Computed values

* decomposition of adsorbed Ru(PF3)2 to adsorbed Ru(PF3) and adsorbed PF3 on the Ru(0001) surface: harmonic transition-state theory on RPBE//rev-vdW-DF2 (remark: a bond is so stretched that an adsorbate may be little more than its pieces; a ligand is bound by another atom than usual; an earlier saddle may be higher) log10 of the reverse reaction rate per site in s⁻¹ at unit coverages and 300 °C 5.3
* OsAl in Pm-3m, interstitial Os: LAK + defect scattering theory (remark: not checked against measurements; a host atom left its site as it relaxed; spin-orbit coupling would change it) dρ_0/dc (c → 0) 14.6 μΩ cm per at.%
* hydrogen interstitial (H_i) in a-In-Ga-Zn-O with In:Ga:Zn = 2:2:1, charge -1, as a hydroxyl whose O is bonded to In at 2.17 Å, In at 2.28 Å, with the next O 2.17 Å from H: DFT (r2SCAN) (remark: a learned potential made the glass; this method's wavenumbers just missed their lab check) harmonic ν(O-H) 3644 cm^-1, oxygen–hydrogen bond length 0.970 Å, net Bader charge of H 0.57 e
* ZnInGaO4 in R3m, Cr on In's site, ordered model, neutral, 3 unpaired electrons, 1e20 defects/cm³, averaged over directions: r2SCAN + T-matrix and Boltzmann transport (remark: this method missed its lab check; leaves out scattering by the defect's spin or reorientation; the real, disordered material conducts heat much less well) lattice thermal conductivity κL at room temperature in the mass-only approximation for defect scattering 23.7 W/(m·K), κL (300 K, defect IFC perturbation only) 24.1 W/(m·K)
* Ru(CH3C(O)CC(CH3)O)(acac)2 adsorbed on Ru/Si-terminated CsCl-type RuSi(110), acac: acetylacetonate: rev-vdW-DF2 (remark: this method missed its lab check) formation energy referenced to solid Ru and gas-phase CH4, H2O and H2 14.83 eV
* zinc oxide, substitutional arsenic impurity at the oxygen site, neutral, 1 unpaired electron: DFT (r2SCAN) separation between the arsenic atom and each of its 2 nearest zinc atoms 2.31 Å, As–Zn stretching force constant for the 2 nearest Zn neighbors 7.3 eV/Å², 3rd shortest As–Zn interatomic distance 2.32 Å, k_stretch(As–Zn) for the 3rd nearest Zn 6.5 eV/Å², d(As–Zn) for the 4th nearest Zn atom 2.35 Å, As–Zn stretching force constant for the 4th nearest Zn atom 5.1 eV/Å²
* N(CH3)2(ads) on NiAl(110), mixed Al–Ni termination, 0.94 nm² cell: rev-vdW-DF2 (remark: the surface itself rearranges; at best metastable in rev-vdW-DF2) surface work function at 6.4 adsorbates/nm² 3.79 eV, average Bader charge per adsorbate at a coverage of 6.4 nm⁻² -0.75 e
* lone Y atom on a substrate-free pristine hexagonal bilayer SiO2 membrane: rev-vdW-DF2 on r2SCAN+rVV10 geometries (remark: not checked against measurements; the path didn't fully converge; a trap on the path costs more to leave) through-plane migration barrier across the sheet from the landing site 1.43 eV
* a-InGaZnO (In:Ga:Zn = 2:1:1), O atom (bonded to 3 In and 1 Ga at 1.93 to 2.26 Å), defect-free, quenched sample 6: HSE06 on r2SCAN geometries (remark: such values missed their lab check; a learned potential made the glass) ¹⁷O quadrupole coupling C_Q (eQV_zz/h) 1.73 MHz
* dissociation of adsorbed MoO2F2 into adsorbed MoOF2 and O on Mo(111): optB88-vdW//rev-vdW-DF2 (remark: this method puts whole depositions too far uphill) reaction energy E_rxn, non-interacting separate adsorbates -0.02 eV
* hydroxylated α-cristobalite SiO2(101) (single silanols, 4.9 OH/nm²), C atom (in C4H11NSi; bonded to 3 H and N) of the adsorbed product of the step O-SiMe2(NMe2)* + H → O-SiMe2(NMeCH2)* + H2 (earlier: SiMe2(NMe2)2 binds at O-H and loses NMe2 as HNMe2), coverage 0.61 per nm²: PBEsol ΔSCF on r2SCAN+rVV10 geometries (remark: not checked against measurements; the product may have lower forms) C 1s CLS (ref.: C bonded to 3 H and 1 N in BDMADMS gas) 0.24 eV
* the gas-phase dissociation InF(OH)⁺ → InF + OH⁺: ωB97M-V//ωB97X-D3(BJ) (remark: not checked against measurements) energy of dissociation at 0 K 6.15 eV
* supported Ta_6 cluster on 1L HfS2 (1T polytype), lowest heaped or upright form: r2SCAN+rVV10 d_min(Ta-Ta) in the cluster 2.39 Å, shortest distance to a surface S atom 2.35 Å, total Bader charge of the cluster 3.32 e, net spin magnetisation of the cluster by Hirshfeld partitioning 0.0 μB, binding energy of the cluster to the surface, relative to the free cluster in the same frozen geometry (positive if bound) 10.22 eV
* 4H-silicon carbide, carbon interstitial, 4H polytype, charge -1, Cs symmetry, local vibrational mode: the 2nd highest of 4: DFT (r2SCAN) harmonic vibrational frequency 1052 cm^-1, harmonic LVM frequency (defect carbon as ¹³C instead of ¹²C) 1019 cm^-1
* copper in Fm-3m, complex of an interstitial C atom and a substitutional F_Cu defect, 108-site supercell, 2.61 Å apart, sharing no host neighbours, C beside 5 Cu: RPBE on rescaled r2SCAN geometries (remark: not checked against measurements) binding energy (positive for attraction) -0.022 eV
* cubic Sc2O3 in Ia-3, N on O's site, charge -1: DFT (r2SCAN) average net Bader charge of 2 oxygen atoms at a distance of 3.4 Å from the defect centre -1.38 e, net atomic charge from Bader analysis for one O atom 4.3 Å from the center of the defect -1.39 e